Nb3CN2 [Amm2]
functional: PET-OMat-S (machine-learned potential)
remark: without LO-TO splitting
highest phonon wavenumber at q = 0 (without LO–TO splitting): 700 1/cm